1. amorphous Ga-Zn oxide (Ga:Zn = 1:5), O atom (neighbours Zn at 1.92 Å (which has 4 O), Zn at 1.94 Å (4 O), Zn at 1.98 Å (4 O); 2.41 Å from the defect) at interstitial H (charge -1; as H on metal; nearest metals Zn at 1.7 Å, Zn at 1.7 Å, Zn at 2.2 Å, Zn at 2.8 Å and Zn at 3.4 Å): LAK on r²SCAN geometries (remark: such values missed their lab check; a learned potential made the glass; usually not the lowest form at this charge) quadrupole coupling C_Q of ¹⁷O -2.88 MHz, field-gradient asymmetry η 0.25
2. amorphous In-Ga-Zn-O (In:Ga:Zn = 5:1:6), O atom (bonded to 1 In and 3 Zn; 2.61 Å from the defect) at an O vacancy holding two H (charge +2; as one H on metal and a hydroxyl; the missing O was bonded to 2 In and 1 Ga; nearest metals Ga at 1.8 Å, In at 2.3 Å, In at 2.4 Å, Zn at 3.4 Å and Zn at 3.7 Å): r2SCAN meta-GGA (remark: such values missed their lab check; a learned potential made the glass; the sign means little, as η is near 1) quadrupole coupling C_Q of ¹⁷O 3.97 MHz, field-gradient asymmetry η 0.92
3. non-crystalline Ga-Zn oxide of metal composition Ga:Zn = 5:1, O atom (bonded to 3 Ga; to 2 Ga and 1 Zn without the defect; 3.01 Å from the defect) at an O vacancy (charge +2; the missing O was bonded to 3 Ga; nearest metals Ga at 2.6 Å, Ga at 2.7 Å, Ga at 2.8 Å, Ga at 3.0 Å and Ga at 3.4 Å): HSE06 on r²SCAN geometries (remark: such values missed their lab check; a learned potential made the glass) quadrupole coupling C_Q of ¹⁷O 4.58 MHz
4. amorphous In-Zn oxide (In:Zn = 1:1), O atom (bonded to 1 In and 3 Zn; 2.96 Å from the defect) at an O vacancy (charge 0; the missing O was bonded to 4 In; nearest metals In at 1.4 Å, In at 2.0 Å, In at 2.4 Å, In at 2.5 Å and Zn at 3.3 Å): r2SCAN meta-GGA (remark: such values missed their lab check; a learned potential made the glass) quadrupole coupling C_Q of ¹⁷O -1.96 MHz, field-gradient asymmetry η 0.78
5. amorphous InGaZnO4 generated with a cooling rate of 270 K/ps, O atom (bonded to 2 In and 1 Ga; 2.90 Å from the defect) at an O vacancy with one H 2.7 Å away (charge -1; as H on metal; the missing O was bonded to 1 In, 1 Ga and 1 Zn; the metals nearest to the vacant site are In at 1.3 Å, Ga at 1.6 Å, Zn at 2.7 Å, In at 3.1 Å and Ga at 3.4 Å): HSE06 on r²SCAN geometries (remark: such values missed their lab check; a learned potential made the glass; metals trap two of the electrons, and in HSE06 such forms are almost never as stable as charge +1) quadrupole coupling C_Q of ¹⁷O 4.44 MHz
6. amorphous In-Zn oxide (In:Zn = 2:1), O atom (bonded to 3 In and 1 Zn at 2.08 to 2.19 Å), defect-free, quenched sample 5: HSE06 on r²SCAN geometries (remark: such values missed their lab check; a learned potential made the glass) quadrupole coupling C_Q of ¹⁷O -3.68 MHz
7. amorphous In-Ga-Zn-O (In:Ga:Zn = 2:1:1), O atom (bonded to 2 In, 1 Ga and 1 Zn; 3.85 Å from the defect) at an O vacancy holding one H (charge +1; as H on metal; the missing O was bonded to 3 In and 1 Zn; nearest metals In at 2.0 Å, Zn at 2.0 Å, In at 2.3 Å, In at 2.4 Å and Ga at 3.2 Å): LAK on r²SCAN geometries (remark: such values missed their lab check; a learned potential made the glass) quadrupole coupling C_Q of ¹⁷O -2.56 MHz
8. amorphous In-Ga-Zn oxide (In:Ga:Zn = 1:2:1), O atom (bonded to 1 In, 1 Ga and 1 Zn; 3.92 Å from the defect) at interstitial H (charge +1; as a hydroxyl; nearest metals Ga at 2.4 Å, Ga at 2.8 Å, Ga at 2.8 Å, Zn at 2.8 Å and Ga at 2.9 Å): r2SCAN meta-GGA (remark: such values missed their lab check; a learned potential made the glass; includes a lasting rearrangement of the glass) quadrupole coupling C_Q of ¹⁷O 4.57 MHz, field-gradient asymmetry η 0.27